{"formula": "amorphous Na2Si2O5 network", "case": "reaction Na-O + NH3 → Na-NH2 + H-O of one molecule with one Na-O bond, at one 2.2 Å bond picked for a low transition state and for a low product, with the attacked Na bonded to 3 O, and the leaving O to 1 Si and 2 Na at angles of 87° and 145° to the bond, at the transition state", "xc": "r²SCAN+rVV10", "remark": "a learned potential made the glass; other bonds change too", "Bader charge of the attacked Na [e]": 0.87, "Bader charge of the leaving O [e]": -1.47, "Bader charge of the molecule's N [e]": -1.48, "Bader charge of the transferred H [e]": 0.64}